formula & space group & case & functional & result \\
\hline
β-Co$_{2}$As$_{2}$O$_{7}$ & C2/m, monoclinic & (110)-oriented surface, 9.9 Å film & HSE06 hybrid DFT & average distance from each atom to its closest neighbor 1.742 Å; film thickness t from the outermost nuclear positions 9.521 Å; minimum atomic pair distance r$_{min}$ 1.662 Å \\
YScSe2 & R3m & (11-20) surface, 5.7 Å film & r2SCAN meta-GGA & average distance from each atom to its closest neighbor 2.663 Å; film thickness t from the outermost nuclear positions 4.223 Å; minimum atomic pair distance r$_{min}$ 2.551 Å \\
MnCoS$_{2}$ & P$\bar{4}$m2, tetragonal & two-dimensional crystal, 1 layer & r2SCAN+D3(BJ) & average distance from each atom to its closest neighbor 2.164 Å; thickness d from the bottommost to the topmost atom 2.463 Å; lattice parameter a 3.558 Å \\
CuAlSTe & Cc & (010) surface, 4.0 Å film & HSE06 hybrid DFT & average distance from each atom to its closest neighbor 2.364 Å; film thickness t from the outermost nuclear positions 3.245 Å; minimum atomic pair distance r$_{min}$ 2.225 Å \\
Zr$_{2}$V$_{3}$Ru & P6$_{3}$/mmc, hexagonal & (10$\bar{1}$0)-oriented surface, 13.6 Å film & r2SCAN meta-GGA & average distance from each atom to its closest neighbor 2.652 Å; film thickness t from the outermost nuclear positions 12.03 Å; minimum atomic pair distance r$_{min}$ 2.446 Å \\
SrAu$_{2}$SnS$_{4}$ & I222, orthorhombic & (010)-oriented surface, 7.6 Å film & r2SCAN meta-GGA & average distance from each atom to its closest neighbor 2.417 Å; film thickness t from the outermost nuclear positions 7.100 Å; minimum atomic pair distance r$_{min}$ 2.321 Å \\
Nb$_{2}$VWC$_{3}$ & R3m, rhombohedral & (11$\bar{2}$0)-oriented surface, 6.1 Å film & r2SCAN meta-GGA & average distance from each atom to its closest neighbor 2.032 Å; film thickness t from the outermost nuclear positions 4.866 Å; minimum atomic pair distance r$_{min}$ 1.949 Å \\
YNbSi & P4/nmm, tetragonal & (100)-oriented surface, 11.9 Å film & r2SCAN meta-GGA & average distance from each atom to its closest neighbor 2.762 Å; film thickness t from the outermost nuclear positions 10.05 Å; minimum atomic pair distance r$_{min}$ 2.638 Å \\
YScAg$_{4}$ & P4/mmm, tetragonal & (110)-oriented surface, 10.1 Å film & r2SCAN meta-GGA & average distance from each atom to its closest neighbor 2.898 Å; film thickness t from the outermost nuclear positions 8.062 Å; minimum atomic pair distance r$_{min}$ 2.844 Å \\
LaYBC$_{2}$ & I4mm, tetragonal & (100)-oriented surface, 9.4 Å film & r2SCAN meta-GGA & average distance from each atom to its closest neighbor 1.843 Å; minimum atomic pair distance r$_{min}$ 1.450 Å \\
VGeSb & - & thin (100)-oriented layer, about 7 Å thick (on the ordered crystal's own axes), with Ti for the outermost V & DFT (PBEsol) & average distance from each atom to its closest neighbor 2.647 Å; thickness d from the bottommost to the topmost atom 5.583 Å; substituent–host NN distance in the slab 2.568 Å \\
InAlSe$_{2}$ & P$\bar{1}$, triclinic & (010)-oriented surface, 15.1 Å film & DFT (PBEsol) & average distance from each atom to its closest neighbor 2.543 Å; film thickness t from the outermost nuclear positions 13.50 Å; minimum atomic pair distance r$_{min}$ 2.387 Å \\